Computed values

Compound, System, Theory, Remark, net Bader charge of the carbon atom in the ground state [e], q_Bader(C) with the core hole (hole charge included) [e], Adsorbate's uptake of Bader electrons in response to core ionisation (overstates the charge transfer)
α-cristobalite SiO2(101) slab with single (Q3) silanols at a coverage of 4.9 nm⁻², "C atom (in a molecule with no bond to the surface; bonded to 2 H and 2 C; C-C 1.49 to 1.52 Å) of intact adsorbed butanal, coverage 0.61 per nm²", r2SCAN on r2SCAN+rVV10 geometries, "at best metastable, as a reacted form is lower", 0.01, -1.11, 0.06